Ta2V (Cmcm) / r2SCAN / electric field gradient Vzz at V: -1.95 ×10²¹ V/m² / asymmetry parameter of the electric field gradient at V: 0.25 / magnitude of CQ(V): 2.45 MHz / highest V NQR frequency: 0.522 MHz
PPd6Zn2 (P-62m) / r2SCAN / electric field gradient Vzz at Zn: 2.84 ×10²¹ V/m² / asymmetry parameter of the electric field gradient at Zn: 0.00 / magnitude of CQ(Zn): 8.38 MHz / highest Zn NQR frequency: 2.52 MHz / electric field gradient Vzz at P: -1.06 ×10²¹ V/m² / asymmetry parameter of the electric field gradient at P: 0.00